Computed values

Compound  Space group  Case  Theory  Remark  Result
reaction [CH3][N]1[SiH]2[N]([CH3])[C]12[CH3]* → cyclo[C(CH3)(NCH3)N(CH3)SiH]* on Ni/Si-terminated NiSi(010) (axes b < a < c)  -  -  harmonic transition-state theory on optB88-vdW//rev-vdW-DF2  the same calculation in rev-vdW-DF2 missed its lab check on barriers; a pose with a barely broken bond is lower; it probably has a faster way to split; further bonds break past the saddle  log10 of the rate constant of the forward reaction in s⁻¹ at 200 °C 8.7; log10 of the rate constant of the forward reaction in s⁻¹ at 300 °C 9.6; log10 of the rate constant of the forward reaction in s⁻¹ at 400 °C 10.2
aqueous [TiF4(H2O)2] + e⁻ = [TiF4(H2O)2]⁻  -  -  r2SCAN-D4/SMD//B3LYP-D4 with 12 explicit outer waters  the method's mean absolute error on like measurements is 0.30 V  E⁰ vs. standard hydrogen electrode -0.62 V
WO2Cl2 adsorbed on the Si-terminated (112) surface of tetragonal WSi2 precovered with Si at 14.5 nm⁻²  -  cell cross-section 1.24 nm^2  rev-vdW-DF2  the surface itself rearranges; the search may have missed a lower arrangement of the layer  net Bader charge of the adsorbate -0.88 e; adsorbate-induced work function change 0.47 eV; upper end of the adsorbate's harmonic vibrational spectrum 991 cm-1
antipolar orthorhombic (Pbca) Hf0.75Zr0.25O2 with La on 12.5% of the cation sites and compensating vacancies on 3.12% of the O sites  -  stress-free, one quasi-random Hf21Zr7La4O62 cell  r2SCAN+rVV10  -  effective coordination number of O 3.2; mean bond length around O 2.143 angstrom
wurtzite AlN  P63mc  Mg on Al's site next to interstitial H, net spin 0 μB at charge 0 and 1 μB at charge -1, in a metastable form at charge -1  HISS  one charge is never the lowest (negative U)  mass-weighted displacement ΔQ between charge states 0 and -1 1.60 amu^½ Å; ΔR_max between charge states 0 and -1 0.76 angstrom
CH3I surface species on C54-TiSi2(131) with Si and Ti in the outermost layer (axis lengths a < b < c)  -  -  optB88-vdW//rev-vdW-DF2  the same calculation in rev-vdW-DF2 missed its lab check on binding energies  ΔG_ads (harmonic approximation, 200 °C, 10 Pa) 0.00 eV; ΔG_ads (harmonic approximation, 300 °C, 10 Pa) 0.22 eV; ΔG_ads (harmonic approximation, 400 °C, 10 Pa) 0.44 eV
hexagonal NbB2  P6/mmm  Cl_i, at 1 bar Cl2, assuming no compound formation  r²SCAN  not checked against measurements; the real crystal is probably full of vacancies, unlike this ideal one; the small cell strains the interstitial, raising its energy  common logarithm of the equilibrium Cl-to-host atom ratio in solid solution at 100 °C -158.1; common logarithm of the equilibrium Cl-to-host atom ratio in solid solution at 400 °C -89.9; common logarithm of the equilibrium Cl-to-host atom ratio in solid solution at 800 °C -58.2
β-Si3N4(0001) surface with 6.0 NH2/nm² and 6.0 NH/nm²  -  reaction N-WF3(NH2)2* + NH3 → N-WF2(NH2)3* + HF (co-reactant's ligand exchange; following N-H* + WF6 → N-WF5* + HF and then N-WF5* + NH3 → N-WF4(NH2)* + HF and then N-WF4(NH2)* + NH3 → N-WF3(NH2)2* + HF; the grafted W is bonded to one N of the surface; one surface proton has also moved), slab area 1.50 nm² per cell  r2SCAN+rVV10  -  post-reaction bond distance R(W-N) of the newly formed bond 1.99 angstrom
capacitor at V = 0 (film: wurtzite Al0.67Sc0.33N (0001), both electrodes: TiN (111) with Ti termination)  -  8 cation planes thick, ordered alloy with zigzag chains of the rarer cation, rock-salt TiN strained to fit the film, single domain, with In in place of all the outermost cations at its top interface  RPBE on r2SCAN+rVV10 geometries  not checked against measurements; the electrode is strained by up to 5.6%; an interface reacted; such voltages were far off in lab checks, mostly with the wrong sign  built-in voltage (ΦBn,top − ΦBn,bottom)/q at D = 0 0.39 V
hydroxylated α-cristobalite SiO2(101) (single silanols, 4.9 OH/nm²)  -  reaction O-H* + Al(acac)3 → O-Al(acac)2* + Hacac (first ligand exchange), slab area 1.63 nm² per cell  HSE06-D3(BJ)//r2SCAN+rVV10  -  computed thin-slab Eg including surface states prior to reaction 7.75 eV; vacuum-aligned highest occupied eigenvalue of the initial slab -9.20 eV; pre-reaction slab LUMO (vs. vacuum) -1.44 eV; computed final-state band gap Eg of the thin slab (with surface states, without any gas-phase product) 4.29 eV; vacuum-referenced highest occupied level of the reacted slab once any volatile product has desorbed -6.41 eV; lowest unoccupied energy level of the product slab with respect to vacuum, without any gaseous by-product -2.12 eV
gaseous AuMe2(PMe3)  -  name: dimethyl(trimethylphosphine)gold  binary-encounter-Bethe (BEB) theory on G0W0 levels//ωB97X-D3(BJ)  not checked against measurements  total electron impact ionisation cross-section at 8 eV 0.328 Å²; total electron impact ionisation cross-section at 10 eV 1.02 Å²; total electron impact ionisation cross-section at 12 eV 2.43 Å²; total electron impact ionisation cross-section at 15 eV 5.67 Å²; total electron impact ionisation cross-section at 20 eV 12.1 Å²; total electron impact ionisation cross-section at 30 eV 20.8 Å²
hexagonal Co  P63/mmc  step running along the [-12-10] direction on the (10-10) facet, monolayer-high step on the unreconstructed (40-41) vicinal surface, 15.8 Å wide terraces with closely spaced top two planes, edge termination second lowest in PBEsol energy, with 6-fold coordinated Co as its least coordinated atom  LDA on rescaled PBEsol geometries  such dipoles came out smaller than the few measured ones  dipole moment per step-edge period μ_step (positive for a work function decrease) 0.206 D
ordered Hf0.5Zr0.5O2  Pc  La_Hf–Ga_Hf pair, polar orthorhombic phase, Hf and Zr in alternate (001) planes, charge -2, atom: O with 2 Zr at 2.02 to 2.21 Å and 1 Hf at 2.06 Å, 2.9 Å from the defect  PBEsol ΔSCF on r2SCAN geometries  such values missed their lab check  ΔEB(O 1s) relative to the same site in the perfect lattice -1.06 eV; ΔEB(O 1s) relative to the perfect-crystal O site average -0.83 eV
hydroxylated (001) surface of monoclinic HfO2 with 7.6 bridging OH groups per nm²  -  C atom (in C5H5Mg; bonded to H, 2 C and Mg; one of 5 alike) of the adsorbed product of the step O-H* + MgCp2 → O-Mg(C5H5)* + CpH, adsorbate coverage of 0.95 per nm²  r2SCAN+rVV10  the product may have lower forms  r(C-H) 1.08 angstrom; C-C bond length (min) 1.41 angstrom; maximum bond distance r_max(C–C) 1.42 angstrom; r(C-Mg) 2.37 angstrom; height above the topmost non-hydrogen atom of the adsorbate-free surface 2.6 angstrom
wurtzite Zn0.67Mg0.33O doped with 16.7% Sr on the cation sites  -  zero stress, one Zn24Mg16Sr8O48 special quasirandom structure (SQS), single-domain  r²SCAN  the same calculation in r2SCAN+rVV10 missed its lab check  piezoelectric coefficient d33 19.1 pm/V; piezoelectric coefficient d31 -9.0 pm/V; piezoelectric coefficient d15 -15.2 pm/V; substrate-clamped piezoelectric response d33,f along c 8.95 pm/V
wurtzite BeO  -  V_Be–F_O pair, ground-state structure at each charge state q  HSEsol  the spin is unsure; not checked against measurements  defect relaxation volume in charge state +1 at EF = E_VBM 2.3 Å^3; relaxation volume in charge state +1 with the Fermi level at the conduction band minimum 10.2 Å^3; strain derivative of the defect formation energy, dE_f/dε, for biaxial tension in the (001) plane, q = +1, EF at the VBM -8 meV/%; lowest slope of formation energy vs. tensile strain among defect orientations, uniaxial stress along [100], charge +1, Fermi level at the valence band maximum -17 meV/%; maximum strain derivative of the defect formation energy over orientations, uniaxial tension along [100], charge state +1, Fermi level at the VBM 25 meV/%
Si diffusion along the Σ7 (321)[-111] symmetric tilt grain boundary in bcc W  -  -  r²SCAN  this method missed its lab check  energy barrier for migration along [-111] of the pair formed by Si on a W site and a W vacancy 2.04 eV; energy barrier for migration along [1-45] of the pair formed by Si on a W site and a W vacancy 3.11 eV; Em^[-111] (Si interstitial/interstitialcy) 0.42 eV; Em^[1-45] (Si interstitial/interstitialcy) 4.35 eV
wurtzite AlN(0001) film sandwiched between two Pt(111) electrodes under short-circuit boundary conditions  -  8 cation planes thick, fcc Pt strained to fit the film, single domain, with 1/3 O added for each outermost cation at its top interface, polarized toward the top interface  r2SCAN+rVV10  the same calculation in HSE06 missed its lab check; an electrode reconstructed; an interface reacted  conduction-band offset from the electrode Fermi level (P away from the interface) 3.45 eV; electron barrier height for polarization directed toward the interface 2.14 eV; p-type Schottky barrier with polarisation pointing away from the interface 1.44 eV; hole Schottky barrier height with polarization pointing toward the interface 2.75 eV
hexagonal WC  P-6m2  Ir diffusing by the vacancy mechanism, substituting for W, as a complex with a vacant W site  optB86b-vdW on r2SCAN geometries  the same calculation in r2SCAN missed its lab check  extrinsic diffusion activation energy (fixed vacancy concentration) 3.54 eV
cubic ordered Ga0.875Al0.125As  F-43m  Ir_Al, chemically ordered alloy  r²SCAN  -  iridium Bader net charge at a total defect charge of +2 -0.22 e; iridium Bader net charge at a total defect charge of +1 -0.24 e; iridium Bader net charge at a total defect charge of 0 -0.30 e; iridium Bader net charge at a total defect charge of -2 -0.39 e
reaction Rh(EtCp)(chd)* → Rh(EtCp)* + chd* on Rh(211) precovered with 1.1 (EtCp) per nm²  -  1.78 nm² cell, chd: 1,3-cyclohexadiene  harmonic transition-state theory on rev-vdW-DF2  this method missed its lab check on clean surfaces' barriers; an adsorbate's ring lies on the surface, and has nearly left its metal; DFT didn't follow the whole path; may be too fast, as any rise to the separated fragments isn't counted  log10 of the rate constant of the forward reaction in s⁻¹ at 200 °C 11.1; log10 of the rate constant of the forward reaction in s⁻¹ at 300 °C 11.6; log10 of the rate constant of the forward reaction in s⁻¹ at 400 °C 11.9
bare Cu(110)  -  ordered monolayer of the carboxylic acid C13H26O2 (R-COOH → RCOO* + ½ H2, R = dodecyl), 5.58 molecules per nm², 1 per cell  optB88-vdW on rev-vdW-DF2 geometries  not checked against measurements; a thicker slab binds a little more weakly  energy of reaction per attached molecule starting from the unfunctionalised substrate and the gas (negative if downhill) -2.55 eV
single Co adatom on a (1×1) Co monolayer on Ru(0001)  -  -  PBEsol  the added element's arrangement is assumed  hcp-site energy referenced to the fcc site -0.118 eV
SiH3CH3 adsorbed on Si-terminated IrSi(011) (axes b < a < c) precovered with 2.5 CH2CHCH2 per nm²  -  cell cross-section 1.57 nm^2  r2SCAN+rVV10//rev-vdW-DF2  the same calculation in rev-vdW-DF2 missed its lab check on clean surfaces  adsorption energy E_ads (negative = bound) -0.31 eV